Within DFT (r2SCAN), a Zn atom (bonded to 4 O; 2.53 Å from the defect) at an O vacancy holding two H (charge +2; as one H on metal and a hydroxyl; the missing O was bonded to 2 In and 1 Ga; nearest metals Ga at 1.8 Å, In at 2.1 Å, In at 3.0 Å, Ga at 3.7 Å and Ga at 3.7 Å) in amorphous form of InGaZnO₄ (remark: not checked against measurements; a learned potential made the glass; without the cell's charged background, about 0.2 eV higher per unit of positive charge; with the core hole its sign may differ) is found to have a Zn 1s binding energy shift in the initial-state approximation, relative to the Zn mean in the pristine film of 0.06 eV and a change in the atom's initial-state Zn 1s binding energy on introducing the defect of 0.54 eV.